With r2SCAN+D3(BJ), we obtain for antimony sulfobromide [#12] (pressure: 4 GPa) a lowest optical phonon at the zone centre (negative if imaginary) of 58.90 cm⁻¹. With HSE06+D3(BJ), we obtain for PtNiO4 [P2/m] a lowest optical phonon at the zone centre (negative if imaginary) of 211.3 cm⁻¹. With r2SCAN, we obtain for Hf3Ag [#123] a lowest optical phonon at the zone centre (negative if imaginary) of 86.81 cm⁻¹, a resistivity from phonons at 300 K (in the basal plane) of 39.19 μΩ cm, a resistivity from phonons at 300 K (along c) of 61.48 μΩ cm, an electron-phonon coupling constant λ of 0.414 and an electrons' mean free path at 300 K of 4.854 nm. With N12, we obtain for AuGa [#187] a lowest optical phonon at the zone centre (negative if imaginary) of 129.9 cm⁻¹. Calculations on CdZn4S5 [#160] with HSE06 yield a lowest optical phonon at the zone centre (negative if imaginary) of 39.74 cm⁻¹. Calculations on bixbyite alumina [#206] with PBEsol yield a lowest optical phonon at the zone centre (negative if imaginary) of 242.0 cm⁻¹. With r2SCAN, we obtain for In3AlAs3Sb [#25] a lowest optical phonon at the zone centre (negative if imaginary) of 42.14 cm⁻¹. Calculations on BaCuAs [#187] (lattice parameters set to BaCuP values) with LDA yield a lowest optical phonon at the zone centre (negative if imaginary) of 112.7 cm⁻¹. With PBEsol, we obtain for ScNiCuZn [#216] a lowest optical phonon at the zone centre (negative if imaginary) of 120.1 cm⁻¹, an electron-phonon coupling constant λ of 0.600 and an electrons' mean free path at 300 K of 3.936 nm. With r2SCAN, we obtain for zirconium monogermanide [#63] a lowest optical phonon at the zone centre (negative if imaginary) of 103.2 cm⁻¹. With r2SCAN, we obtain for K2CdHgSb2 [#187] a lowest optical phonon at the zone centre (negative if imaginary) of 17.84 cm⁻¹. With LDA+U, we obtain for Ba2AgO2F [R-3m] a lowest optical phonon at the zone centre (negative if imaginary) of 48.72 cm⁻¹. With N12, we obtain for SiN2 [#205] (under uniaxial strain of +1% in the [111] direction) a lowest optical phonon at the zone centre (negative if imaginary) of 414.2 cm⁻¹, a mean electronic relative permittivity of 5.429, a long-wavelength refractive index (mean over directions) of 2.330 and a birefringence (extraordinary less ordinary index) of 0.015. With HSE06, we obtain for PdAl [#59] (remark: doubtful: it relaxed to a cell whose proportions differ from the given one's by over 8%) a lowest optical phonon at the zone centre (negative if imaginary) of 116.1 cm⁻¹. With MACE-MPA-0 (machine-learned potential), we obtain for CdCo2P2 [#139] (biaxial ε∥ = -0.75%, (100) plane) a lowest optical phonon at the zone centre (negative if imaginary) of 112.5 cm⁻¹. With PBEsol, we obtain for RbAsCl3F [#1] (biaxial ε∥ = -4.5%, (001) plane) a lowest optical phonon at the zone centre (negative if imaginary) of 54.07 cm⁻¹, a mean electronic relative permittivity of 2.889 and a long-wavelength refractive index (mean over directions) of 1.700. With r2SCAN, we obtain for VRhZn [P4/nmm] (-3% biaxial strain in the (001) plane, other dimensions held) a lowest optical phonon at the zone centre (negative if imaginary) of 104.3 cm⁻¹. Calculations on Pb4Ge2S3Se3 [#12] with MACE-MPA-0 (machine-learned potential) yield a lowest optical phonon at the zone centre (negative if imaginary) of -78.41 cm⁻¹. With HSE06, we obtain for Mg4NiRh [#65] a lowest optical phonon at the zone centre (negative if imaginary) of 143.9 cm⁻¹. With SevenNet-l3i5 (machine-learned potential), we obtain for CaPt2SiGe [#107] a lowest optical phonon at the zone centre (negative if imaginary) of 46.88 cm⁻¹. With r2SCAN, we obtain for AuAgPb4 [P4/mmm] a lowest optical phonon at the zone centre (negative if imaginary) of 28.22 cm⁻¹. With PBEsol, we obtain for InAl5N4As2 [#146] (biaxial ε∥ = +2.4%, (0001) plane) a lowest optical phonon at the zone centre (negative if imaginary) of 84.16 cm⁻¹, a mean electronic relative permittivity of 7.322 and a long-wavelength refractive index (mean over directions) of 2.706. With PBEsol, we obtain for Si4GeSn3 [#146] a lowest optical phonon at the zone centre (negative if imaginary) of 56.08 cm⁻¹. With MACE-MPA-0 (machine-learned potential), we obtain for ScZrIr2 [#65] (remark: doubtful: it relaxed to a cell whose proportions differ from the given one's by over 8%) a lowest optical phonon at the zone centre (negative if imaginary) of 58.45 cm⁻¹. With LDA, we obtain for half-Heusler TiPtGe [#216] (under uniaxial strain of +1% in the [001] direction) a lowest optical phonon at the zone centre (negative if imaginary) of 200.8 cm⁻¹. Calculations on AlGeTe2 [#166] (lattice parameters set to InGeTe2 values) with MACE-MPA-0 (machine-learned potential) yield a lowest optical phonon at the zone centre (negative if imaginary) of -103.4 cm⁻¹. With r2SCAN, we obtain for MgGeSe2 [P-3m1] a lowest optical phonon at the zone centre (negative if imaginary) of 50.45 cm⁻¹. With r2SCAN+D4, we obtain for BaSrSbF [P4/nmm] (on the lattice of BaSrBiF) a lowest optical phonon at the zone centre (negative if imaginary) of 27.73 cm⁻¹, a mean electronic relative permittivity of 5.870 and a long-wavelength refractive index (mean over directions) of 2.423. With PBEsol, we obtain for MgLa2Ga3 [#123] a lowest optical phonon at the zone centre (negative if imaginary) of 61.02 cm⁻¹. Calculations on MgLa2ZrO6 [#148] (lattice parameters set to MgLa2TiO6 values) with r2SCAN yield a lowest optical phonon at the zone centre (negative if imaginary) of -56.21 cm⁻¹. Calculations on ZrSi2CGe2 [#44] (biaxial ε∥ = -1.5%, (100) plane) with r2SCAN yield a lowest optical phonon at the zone centre (negative if imaginary) of 50.23 cm⁻¹. Calculations on WNi6Zn [#123] (biaxial ε∥ = +1%, (001) plane) with PBEsol yield a lowest optical phonon at the zone centre (negative if imaginary) of 137.2 cm⁻¹.